DFT results

| crystal | space group | system | theory | remark | surface formation energy [J/m²] |
|---|---|---|---|---|---|
| TlAgTe | Pnma | (201) surface | DFT (r2SCAN) | - | 0.25 |
| LiAlTiO4 | Imma | (103) surface | DFT (r2SCAN) | may be polar | 1.47 |
| silver lead pyrophosphate | P-1 | (100) surface | DFT (r2SCAN) | - | 0.35 |
| MgPd4Au4 | I4/mmm | (110) surface | DFT (r2SCAN) | - | 1.44 |
| LaSnBi | P4/nmm | (001) surface | r²SCAN+rVV10 | - | 0.58 |
| La2InGe2 | P4/mbm | (100) surface | DFT (r2SCAN) | - | 0.84 |
| Ti6O | P-31c | (2-1-12) surface | DFT (r2SCAN) | - | 2.29 |
| CsAg3Se2 | C2/m | (001) surface | DFT (r2SCAN) | - | 0.26 |
| HgCdSeS | R3m | (01-18) surface | r²SCAN+rVV10 | - | 0.41 |
| CaLa2Te4 | I-42d | (211) surface | DFT (r2SCAN) | perhaps lowered by a distortion | 0.48 |
| MgNi4As2 | P42/mnm | (111) surface, no spin | DFT (r2SCAN) | - | 1.22 |
| trinickel boride | Pnma | (101) surface, no spin | DFT (r2SCAN) | - | 2.47 |
| Mn5Co6Al | Cmmm | (001) surface | DFT (r2SCAN) | - | 2.30 |
| Ca2TiO4 | I4/mmm | (110) surface | DFT (r2SCAN) | may be polar | 2.71 |
| CaNi2Zn3 | P6/mmm | (20-21) surface, no spin | DFT (r2SCAN) | - | 1.38 |
| SrMg2Sb2 | P-3m1 | (20-21) surface | DFT (r2SCAN) | - | 0.59 |
| cadmium tin phosphide chalcopyrite | - | (001) surface | DFT (r2SCAN) | - | 0.72 |
| RuGe2 | C2/m | (110) surface | DFT (r2SCAN) | - | 1.31 |
| Hg2CdS3 | Cc | (101) surface | r²SCAN+rVV10 | - | 0.44 |
| AgCu2SbTe4 | I-42m | (312) surface | r²SCAN+rVV10 | - | 0.45 |
| Bi2CoFeO6 | P4mm | (100) surface | DFT (r2SCAN) | - | 0.90 |
| cubic antiperovskite lithium oxychloride | - | (110) surface | DFT (r2SCAN) | - | 0.66 |
| MoRu2 | C2/m | (100) surface | DFT (r2SCAN) | - | 3.05 |
| PtC8S4F12 | P21/c | (11-1) surface | r²SCAN+D4 | - | 0.09 |